Simulation summary

formula  space group  case  functional  remark  result
Ti4TaN4  #87  Hf substituting for Ti (HfTi), 1/16 substitution  r2SCAN  -  a-axis lattice constant 6.705 Å; unit-cell edge length c 4.305 Å; doped-site bond distance d_avg, averaged over the 5 nearest neighbours 2.176 Å; atomic volume change ΔΩ/Ω0 1.203 %
InAl3As3Sb  #1  neutral Al vacancy defect (VAl) (next to 3 As and 1 Sb), cell size N_atoms = 32  r2SCAN  -  average outward breathing displacement of the defect's nearest neighbours -0.172 Å; maximum host-atom displacement 0.392 Å
InGaAl4Sb6  #1  neutral Sb vacancy defect (VSb) (site 5 of 6), cell size N_atoms = 24  PBEsol  -  computed HOMO-LUMO gap 0.000 eV
(010)-oriented Nb3MoRu2 surface  #65  thickness t = 13.4 Å  PBEsol  -  E_surf 2.41 J/m^2
BaAu2O2  Fddd  Sr substituting for Ba, 1 in 6  HSE06  -  ΔE_sub 0.22 eV
(110)-oriented Y3Ru2Zn surface  #123  thickness t = 9.6 Å  r2SCAN+SOC  doubtful: it includes the strain energy of another functional's geometry  E_surf 1.46 J/m^2
PdSe2  #205  In substituting for Pd (InPd), 1/8 substitution  optB88-vdW  -  near-Fermi-level density of states (DOS, window half-width ≈ 0.4 eV) 0.554 states/eV per atom
TaCu3Zn2  #123  -  r2SCAN  -  a-axis lattice constant 2.822 Å; unit-cell edge length c 9.965 Å